Ge7Si in P-4m2, -1.6% equibiaxial strain in (001) / DFT-PBEsol (remark: doubtful: the gap is so narrow that the bands may be crossed or inverted) / calculated minimum direct energy gap: 0.419 eV